Computed values

amorphous mixed oxide of indium, gallium and zinc in the atomic proportions 5:1:3, In atom (with a share of the trapped electrons; neighbours O at 2.14, 2.26, 2.28, 2.34 and 2.39 Å; nearest metal In at 2.86 Å; 2.01 Å from the defect) at an O vacancy holding one H (charge -1; as H on metal; the missing O was bonded to 3 In and 1 Zn; nearest metals In at 2.0 Å, In at 2.0 Å, Zn at 2.3 Å, In at 2.5 Å and In at 3.7 Å)
functional: HSE06 ΔSCF on r²SCAN geometries
remark: not checked against measurements; a learned potential made the glass; it may ionize in a larger cell; metals trap two of the electrons, and in HSE06 such forms are almost never as stable as charge +1; without the cell's charged background, about 0.2 eV higher per unit of positive charge
core-level In 3d binding-energy shift (relative to its element's mean in the defect-free film): -0.59 eV